Computed values

## free-standing (011) slab of polar orthorhombic (Pca21) Hf0.5Zr0.5O2 with 8 cation layers, polar axis c, Hf and Zr in alternate planes, with 3 × (O added as a peroxide) on each face per 37 Å² cell
r²SCAN+rVV10 results
remark: not checked against measurements
average bond length in cation layer 1 from the positive polar surface: 2.110 Å
average bond length in cation layer 2 from the positive polar surface: 2.143 Å
average bond length in cation layer 3 from the positive polar surface: 2.116 Å
average bond length in cation layer 4 from the positive polar surface: 2.127 Å
average bond length in cation layer 5 from the positive polar surface: 2.119 Å
average bond length in cation layer 6 from the positive polar surface: 2.125 Å